Computed values

ZrNbZn$_{6}$ (Cmmm), Cmmm ordered phase / r²SCAN / calculated E$_{g}$: 0.00 eV
Nb$_{5}$Au$_{3}$ (P4/mmm) / DFT-LDA / calculated E$_{g}$: 0.00 eV